- Nb atom inserted into amorphous Ru$_{46}$W$_{28}$N$_{26}$, inserted into the largest voids, then relaxed, average over sites: r²SCAN (remark: a learned potential made the glass) Nb Bader charge at the local minimum 1.63 e, Bader volume of Nb at its equilibrium site 12.0 Å³, local moment on the Nb atom at its resting site 0 μ_B, first-neighbour distance of the Nb atom at its local energy minimum 2.06 Å